orthorhombic PbRb2PBr (Cmmm); r2SCAN; mass per unit volume 4.164 g/cm³; average nearest-neighbor distance 3.044 Å; lattice parameter a 6.707 Å; lattice parameter b 10.80 Å; lattice parameter c 5.383 Å; mean distance d_avg of the 8 nearest atoms from the Rb site 3.624 Å
Sc2In2BN5 (Cm); PBEsol; mass per unit volume 5.540 g/cm³; average nearest-neighbor distance 1.925 Å; lattice parameter a 12.06 Å; lattice parameter b 3.100 Å; lattice parameter c 8.556 Å; lattice parameter β (conventional cell) 131.3 deg
MoIr (R-3m); r2SCAN; mass per unit volume 16.09 g/cm³; average nearest-neighbor distance 2.747 Å; lattice parameter a 2.747 Å; lattice parameter c 13.65 Å; shortest Ir–X distance (X any atom) 2.747 Å
spinel Sn3N4; PBE; mass per unit volume 7.167 g/cm³; average nearest-neighbor distance 2.147 Å; lattice parameter a 9.142 Å; average Sn-site bond length (first coordination sphere) 2.185 Å; vs experimental value: density 7.42 g/cm³ (γ, spinel), a = 9.037 Å (γ, spinel)
tetragonal AlMg (P4/mmm); PBEsol; mass per unit volume 2.254 g/cm³; average nearest-neighbor distance 2.975 Å
monoclinic Bi2AlCuP2 (C2); PBEsol; mass per unit volume 7.199 g/cm³; average nearest-neighbor distance 2.426 Å; lattice parameter a 10.94 Å; lattice parameter b 4.353 Å; lattice parameter c 7.019 Å; lattice parameter β (conventional cell) 128.1 deg
FeSi (P63/mmc), started as NiAs type; PBEsol; mass per unit volume 6.366 g/cm³; average nearest-neighbor distance 2.334 Å; lattice parameter a 2.696 Å; lattice parameter c 6.958 Å; shortest Fe–X distance (X any atom) 2.334 Å; vs experimental value: FeSi (cubic, P213): density 6.21 g/cm³
tetragonal Zr2HfGeO8 (P-4m2); PBE; mass per unit volume 6.903 g/cm³; average nearest-neighbor distance 2.018 Å; lattice parameter a 3.548 Å; lattice parameter c 10.73 Å; mean distance d_avg of the 4 nearest atoms from the Ge site 1.979 Å
trigonal Cd4SSeTe2 (P3m1), P3m1 order with 30% unlike pairs; PBE; mass per unit volume 5.298 g/cm³; average nearest-neighbor distance 2.699 Å; lattice parameter a 4.485 Å; lattice parameter c 29.35 Å
tetragonal AlBiO3 (P4mm); rev-vdW-DF2; mass per unit volume 7.919 g/cm³; average nearest-neighbor distance 1.940 Å; lattice parameter a 3.643 Å; lattice parameter c 4.486 Å; mean distance d_avg of the 5 nearest atoms from the Al site 1.869 Å; vs experimental value: AlBiO3 (perovskite, R3c): density 8.201 g/cm³ (from unit-cell volume)
tetragonal Zr2HfSiO8 (P-4m2); PBE; mass per unit volume 6.528 g/cm³; average nearest-neighbor distance 1.989 Å; lattice parameter a 3.499 Å; lattice parameter c 10.74 Å; mean distance d_avg of the 4 nearest atoms from the Si site 1.915 Å
rhombohedral Sn3ZrTe8 (R-3m); PBEsol; mass per unit volume 6.566 g/cm³; average nearest-neighbor distance 2.917 Å; lattice parameter a 8.069 Å; lattice parameter c 19.76 Å; mean distance d_avg of the 3 nearest atoms from the Te site 2.957 Å
B2 CdSc; PBEsol; mass per unit volume 6.169 g/cm³; average nearest-neighbor distance 3.019 Å; lattice parameter a 3.486 Å; mean distance d_avg of the 12 nearest atoms from the Sc site 3.175 Å; vs experimental value: a = 3.513 Å (CsCl type, 298 K)
HfRuPdSi2 (I-4m2); PBEsol; mass per unit volume 9.724 g/cm³; average nearest-neighbor distance 2.454 Å; lattice parameter a 3.901 Å; lattice parameter c 9.925 Å; mean distance d_avg of the 4 nearest atoms from the Pd site 2.368 Å
Sb6TeSe5 (P3m1); PBE+D3(BJ); mass per unit volume 6.316 g/cm³; average nearest-neighbor distance 2.884 Å; lattice parameter a 4.122 Å; lattice parameter c 22.39 Å; average Sb-site bond length (first coordination sphere) 2.951 Å
orthorhombic Ge3HfSn2S9 (Cmmm); r2SCAN; mass per unit volume 4.055 g/cm³; average nearest-neighbor distance 2.498 Å; lattice parameter a 6.947 Å; lattice parameter b 22.60 Å; lattice parameter c 4.812 Å; average Ge-site bond length (first coordination sphere) 3.163 Å